r²SCAN run on TiCrRu6 (P4/mmm) finished: electronic density of states near the Fermi level (within about 0.4 eV) = 1.052 states/eV per atom, highest Γ-point phonon frequency of the simulation cell = 237.3 cm^-1
HISS run on BaYSe2F (P4/mmm, no. 123) finished: calculated band gap Eg = 2.75 eV
GGA-PBEsol run on ZnN2 (P6/mmm, no. 191) finished: density = 4.012 g cm⁻³, average nearest-neighbor distance = 1.546 angstrom, length of lattice vector a = 2.749 angstrom, length of lattice vector c = 5.906 angstrom, mean distance d_avg of the 10 nearest atoms from the Zn site = 2.831 angstrom
HSE12 run on Ca2RuGa3 (R-3m, no. 166) finished: electronic density of states near the Fermi level (within about 0.2 eV) = 0.346 states/eV per atom